Computed values

| Compound | Case | Theory | Remark | Result |
|---|---|---|---|---|
| amorphous phase of InGaZnO$_4$ (270 K/ps quench) | O atom (bonded to 3 In; 2.94 Å from the defect) at an O vacancy (charge +2; the missing O was bonded to 1 In, 1 Ga and 1 Zn; nearest metals Zn at 2.0 Å, In at 2.3 Å, Ga at 2.5 Å, Zn at 3.1 Å and In at 3.3 Å) | DFT (r2SCAN) | not checked against measurements; a learned potential made the glass; without the cell's charged background, about 0.2 eV higher per unit of positive charge; with the core hole its sign may differ | initial-state O 1s binding-energy shift (relative to its element's mean in the defect-free film) -0.27 eV; initial-state O 1s binding-energy shift (relative to the same atom without the defect) 0.12 eV |
| 4H-SiC | Ni substitutional on Si, h configuration on the Si sublattice, M(q = -1) = 3 μ_B, M(q = -2) = 2 μ_B | DD-r2SCAN | - | mass-weighted displacement ΔQ between the charge states (-1/-2) 0.69 amu^½ Å; largest displacement of an atom between the charge states (-1/-2) 0.09 Å |
| isolated system of one neutral iridium atom and one neutral platinum atom | collision treated classically, repulsive wall only, lowest state found, as a function of relative translational energy | scalar-relativistic r2SCAN | not checked against measurements | momentum-transfer cross section (at 100 eV) 5.40 Å²; momentum-transfer cross section (at 300 eV) 3.70 Å²; momentum-transfer cross section (at 1000 eV) 2.25 Å²; momentum-transfer cross section (at 3000 eV) 1.33 Å² |
| clean Cu(111) | dicarbonyl(cyclopentadienyl)(ethyl)ruthenium adsorbed, lateral cell area 0.88 nm², under 10 Pa of gas | transition-state theory on optB88-vdW//r2SCAN+rVV10 | not checked against measurements | log10 of the equilibrium fractional coverage by the intact molecule, ignoring reactions (250 °C) -6.0 |